Calculated properties

Ti3SSe5 [P3m1], at 2 GPa; rVV10; softest optical mode frequency at q = 0 (negative if unstable): 31.21 1/cm
Mg₂CdHgTe₄ [P3m1, no. 156], -1% isotropic strain within the (0001) plane; GGA-PBEsol; softest optical mode frequency at q = 0 (negative if unstable): 20.67 1/cm
MoPt₈ [I4/mmm, no. 139]; EAM (force field); softest optical mode frequency at q = 0 (negative if unstable): 80.76 1/cm
NaZnP [P6̄m2, no. 187]; GGA-PBEsol; softest optical mode frequency at q = 0 (negative if unstable): 115.7 1/cm